Computed values

[PBEsol] Mn2OTe (space group P-6m2): net moment = 0.0 μB/atom
[PBEsol] CoNiAl2 (space group Pm), ε_biax = +1.6% in the (001) plane, all other strains zero: net moment = 0.1 μB/atom
[r2SCAN] MnI2 (space group P-3m1), P = 4 GPa (remark: not the ground state): net moment = 1.7 μB/atom
[r2SCAN] Tl2FeNiO4 (space group C2/c): net moment = 0.0 μB/atom
[PBE+U] Sr2CoAl3O8 (space group P21): net moment = 0.3 μB/atom
[vdW-DF-C09] MnSbS3 (space group R-3): net moment = 0.0 μB/atom
[PBEsol] MnFeCo2 (space group P2/m): net moment = 2.0 μB/atom
[LDA+U] MnNi3F8 (space group P2/m), ε_biax = -2.4% in the (001) plane, all other strains zero: net moment = 0.2 μB/atom